First-principles data

| Crystal | Symmetry | Functional | Remark | Pockels coefficient (r32) [pm/V] | Pockels coefficient (r22) [pm/V] |
|---|---|---|---|---|---|
| monoclinic C8H6CdClN3O3S | P21 | r²SCAN and r²SCAN+rVV10 | signs depend on the cell's orientation | 0.02 | 0.01 |